{"compound": "MgHgTeSe", "space_group": "Pm", "method": "DFT (PBEsol)", "calculated band gap [eV]": 0.4}